Simulation summary

compound & case & functional & remark & result \\
\hline
the reaction Al(Me-amd)Cl* → AlCl* + Me-amd* on Al/Ni-terminated NiAl(110) & Me-amd: N,N'-dimethylacetamidinate & optB88-vdW//rev-vdW-DF2 & this method puts whole depositions too far uphill & Δ$_{r}$E for separately adsorbed species 0.56 eV \\
*CH$_{3}$CHOH → *CH$_{3}$CHO + *H over Mo(110) & - & rev-vdW-DF2 & not checked against measurements & Δ$_{r}$E for separately adsorbed species -1.27 eV \\
dried amorphous SiO2, with strained, exposed Si and 1.4 free OH per nm² & reaction AsH3 → AsH2* + H* (with the H going to the surface's O, opening one of the surface's Si-O bonds), 1.45 nm² cell & r²SCAN+rVV10 & not checked against measurements; one patch of a glass that a learned potential made; the slab has a lower form & reaction energy from the separated reactants to the adsorbed products -1.25 eV \\
bare Ru(0001) & reaction HfCp(NMe2)3 → Hf(C5H5)(NMe2)2* + NMe2* (HfCp(NMe2)3 = (cyclopentadienyl)tris(dimethylamido)hafnium) at a full inhibitor layer of ethanol (bound by EtOH → C2H5O* + ½ H2; 5.7 per nm²), less one molecule per cell,, 1.57 nm² cell & r²SCAN+rVV10 & not checked against measurements; a product has no bond to the surface, and might desorb; the inhibitors move aside, over an unknown barrier & reaction energy from the separated reactants to the adsorbed products -1.05 eV \\
Cu$_{2}$O(100) with a bridging OH density of 5.6 nm⁻², as a model of the native oxide on Cu & reaction C6H6N* + H2 → aniline + H* at a full inhibitor layer of aniline (bound by aniline + OH* → C6H6N* + H2O; 4.2 per nm²), 1.43 nm² cell & r²SCAN+rVV10 & this method missed its lab check on layers' densities and losses & reaction energy from the separated reactants to the adsorbed products 0.35 eV; ΔE$_{rxn}$ (separated reactants → separated products) 0.62 eV; by-product desorption energy 0.26 eV \\
bare TiN(100) & reaction MoO2Cl2 → MoO2Cl* + Cl* at a full inhibitor layer of ethanethiol (bound by EtSH → C2H5S* + ½ H2; 5.0 per nm²), 1.78 nm² cell & r²SCAN+rVV10 & not checked against measurements; other bonds change too & reaction energy from the separated reactants to the adsorbed products -2.08 eV \\
otherwise clean Si(001)-(2×1) with a Ge top layer & reaction SiHCl* → SiCl* + H* (decomposition of an adsorbed fragment; the group's H moves to a surface Ge atom that is bonded to its site) bridging neighbouring atoms of two dimers in one row (Ge and Ge), 2.36 nm² cell & HSE06-D3(BJ)//r²SCAN+rVV10 & not checked against measurements; the initial surface has a lower form & reaction energy into the product at the optimal site identified -0.35 eV \\
SiH$_{3}$CH$_{3}$* → SiH$_{2}$CH$_{3}$* + H* on the Si-terminated NbSi$_{2}$(10$\bar{1}$2) surface & - & RPBE//rev-vdW-DF2 & not checked against measurements & Δ$_{r}$E for separately adsorbed species -0.62 eV \\